DFT results

At the LDA level, neutral Va_Mo (next to 2 S and 4 Se) in Mo3VS6Se2 (Cm, no. 8) (24-site supercell) (remark: doubtful: the cell, or its vacuum, may be too small for this result) shows a density of states within about 0.4 eV of the Fermi level of 0.439 states/eV per atom.
At the HSE06+D3(BJ) level, Sb substituting for Sn (next to 6 S) in NbSnS3Se (P3m1) (1 in 6) shows a density of states within about 0.4 eV of the Fermi level of 0.342 states/eV per atom.